Compound, Space group, System, Method, Remark, Result
ZrNb2Mo2, Cmcm, "(001) surface, 4.7 Å film", r²SCAN, -, WF 4.31 eV
Al₆CaPd₄, P6̄m2, "neutral palladium antisite on the aluminum site (Pd_Al) (12-fold site), relative to the pure elements, supercell of 33 atoms", r²SCAN, -, ΔEf 0.48 eV
InPd₂Y₂, P4/mbm, -, r²SCAN+SOC, -, cell volume per atom 22.0 Å³/atom
CoIr₃ (112̄0), R3̄m, film 6.7 angstroms in thickness, HSE, -, total magnetic moment per atom 0.71 μ_B/atom
ordered MgS₀.₅Se₀.₅ (1 1 0), I4̄2d, film 12.3 angstroms in thickness, HSE, -, average nearest-neighbor distance ⟨dNN⟩ 2.444 Å; film thickness (nucleus to nucleus) 10.60 Å; smallest interatomic separation 2.356 Å
TeSeF, P-1, -, SevenNet-0+D3(BJ) (machine-learned potential), doubtful: it relaxed to a cell whose proportions differ from the given one's by over 8%, cell volume per atom 21.3 Å³/atom
Heusler Co2MnGa, Fm-3m, "Re substituting for Mn, 25% Re", LDA, -, density of electronic states g(E) within roughly 0.4 eV on either side of the Fermi level 0.630 states/eV per atom; spin polarisation near the Fermi level 47.99 %; total spin magnetic moment of the cell 15.99 Bohr magnetons; maximum local spin moment 2.691 Bohr magnetons
FeZn₂ (0 0 1), I4₁/amd, film 21.8 angstroms in thickness, GGA-PBEsol, -, WF 4.55 eV
NaLi2Sb, Fm-3m, "neutral Na-on-Li antisite, 32-atom cell", HSE, -, calculated largest gap near EF 1.244 eV; calculated gap between the highest occupied and lowest unoccupied levels 1.244 eV
CHf₂Ru₆, Fm3̄m, -, MS-B86bl, -, ΔEf -0.36 eV atom⁻¹
perovskite O₃RuY (0 0 1), -, film 7.7 angstroms in thickness, GGA-PBEsol, "doubtful: the cells may be in different spin or electronic states, so their differences needn't come from the stated change", WF 4.29 eV
O₅Sc₂Ti (0 0 1), Cmcm, film 20.0 angstroms in thickness, vdW-DF3-opt1, -, calculated E_gap 3.28 eV
GaPtS (0 0 1), P2₁, film 8.4 angstroms in thickness, LDA, doubtful, WF 5.23 eV
AlGe₂InSr (112̄0), P3m1, film 6.5 angstroms in thickness, HSE, doubtful: it includes the strain energy of another functional's geometry, surface energy 0.72 J/m2
S₃Sc₂, R3̄, "titanium replacing scandium (Ti_Sc) (site 1 of 3), 1 in every 12 substituted", HSE, -, unit-cell edge length a 6.415 Å; c lattice constant 18.03 Å; average distance from the dopant site to its 6 nearest neighbors 2.500 Å; ΔV/V (per-atom volumes) -1.607 %
Ag₂CoCu (112̄0), R3m, film 4.1 angstroms in thickness, EAM (force field), -, surface energy 1.36 J/m2
AgAl₄Cu (112̄0), P3m1, film 5.7 angstroms in thickness, r²SCAN+rVV10, -, calculated E_gap 0.00 eV
AuAl, Pnma, -, r²SCAN, -, density of electronic states g(E) within roughly 0.2 eV on either side of the Fermi level 0.223 states/eV per atom
Y3PtZn3Si2, -, "(10-10) film, about 12 Å thick (on the ordered crystal's own axes)", AM05, -, calculated E_gap 0.00 eV
3R-MoS2, R3m, "Rh substituting for Mo, 1 in 16", GGA-PBEsol, -, total spin magnetic moment of the cell 2.929 Bohr magnetons; maximum local spin moment 0.589 Bohr magnetons
Ge₄Ru₂Y₃, C2/m, -, GGA-PBEsol, -, Debye temperature ΘD from the average sound velocity 348.7 K
CsK₃Na₄Se₂Te₂, I4mm, -, PBEsol+D3(BJ), doubtful: it includes the strain energy of another functional's geometry, alloy formation enthalpy from the P4mm parent compounds K₂Na₂SeTe and Cs₂Na₂SeTe 6.391 meV per atom
BNaS₂, R3̄c, "oxygen replacing sulfur (O_S) (2-fold site), 1 in every 24 substituted", SevenNet-l3i5 (machine-learned potential), -, substitution energy E_sub -2.95 eV
CdMgS₈Zn₆, P4̄2m, "neutral zinc antisite on the sulfur site (Zn_S) (next to 1 Mg and 3 Zn), relative to the pure elements, supercell of 32 atoms", r²SCAN, -, ΔEf 5.30 eV